Simulation summary

Formula; Space group; Case; Functional; Remark; low-field Hall coefficient R0 for H ∥ a at T = 295 K [×10⁻¹⁰ m³/C]; Initial slope dρ_H/dB of the ordinary Hall resistivity at 295 K for B ∥ c (negative if electron-like) [×10⁻¹⁰ m³/C]; Direction-averaged ordinary low-field Hall coefficient RH at 295 K (negative for electrons) [×10⁻¹⁰ m³/C]
AgO; P4_2/mmc; r2SCAN structure; HSE06 + Boltzmann transport with a constant mean free path; the same calculation in r2SCAN missed its lab check; -3.86; 2.82; -1.64
Sc5Si3; P6_3/mcm; r2SCAN structure; PBEsol + Boltzmann transport with a constant relaxation time; the same calculation in r2SCAN missed its lab check on Hall coefficients for a constant mean free path; -11.8; -9.63; -11.1
hexagonal close-packed Ru; -; r2SCAN structure; LAK + Boltzmann transport with a constant mean free path; the same calculation in r2SCAN missed its lab check; 0.361; 0.055; 0.259
ZrRuSi; P-62m; r2SCAN structure; PBEsol + Boltzmann transport with a constant mean free path; "the same calculation in r2SCAN missed its lab check; so anisotropic that a polycrystal's value can lie far from the mean"; -3.23; -1.82; -2.76